{"formula": "hexagonal Pt3In2", "sg": "P63/mmc, no. 194", "xc": "r2SCAN", "magnetic moment per atom [μB per atom]": 0.00}
{"formula": "tetragonal MgV3O4", "sg": "P-4m2, no. 115", "xc": "r2SCAN", "magnetic moment per atom [μB per atom]": 0.00}
{"formula": "D019 YAl3", "sg": "P63/mmc", "xc": "r2SCAN", "magnetic moment per atom [μB per atom]": 0.00}
{"formula": "trigonal HfTi2Ta3", "sg": "P3m1, no. 156", "xc": "r2SCAN", "magnetic moment per atom [μB per atom]": 0.00}
{"formula": "rhombohedral Ta8Ge", "sg": "R-3, no. 148", "xc": "r2SCAN", "magnetic moment per atom [μB per atom]": 0.00}
{"formula": "Sc2BO", "sg": "P-3m1", "xc": "r2SCAN", "magnetic moment per atom [μB per atom]": 0.00}
{"formula": "zeta-phase Ta4C3", "xc": "r2SCAN", "magnetic moment per atom [μB per atom]": 0.00}
{"formula": "monoclinic B13CN", "sg": "P21/m, no. 11", "xc": "r2SCAN+rVV10", "magnetic moment per atom [μB per atom]": 0.00}
{"formula": "trigonal Ti4GaC5", "sg": "P3m1, no. 156", "xc": "r2SCAN", "remark": "the magnetic order is undecided", "magnetic moment per atom [μB per atom]": 0.05}
{"formula": "cubic Ti4Be2O", "sg": "Fd-3m, no. 227", "xc": "r2SCAN", "magnetic moment per atom [μB per atom]": 0.00}
{"formula": "pure-silica chabazite (SiO2)", "sg": "R-3m, no. 166", "xc": "r2SCAN", "magnetic moment per atom [μB per atom]": 0.00}
{"formula": "ScAl7O12", "sg": "R-3", "xc": "r2SCAN", "magnetic moment per atom [μB per atom]": 0.00}
{"formula": "tetragonal La2Ru2Si2O", "sg": "P-4m2, no. 115", "xc": "PBEsol", "remark": "the magnetic order is undecided", "magnetic moment per atom [μB per atom]": 0.08}
{"formula": "Ti4Al2O", "sg": "P-3m1", "xc": "r2SCAN", "magnetic moment per atom [μB per atom]": 0.00}
{"formula": "trigonal Ti7BeB8C2", "sg": "P-3m1, no. 164", "xc": "r2SCAN", "magnetic moment per atom [μB per atom]": 0.00}
{"formula": "D022 TiAl3", "xc": "r2SCAN", "magnetic moment per atom [μB per atom]": 0.00}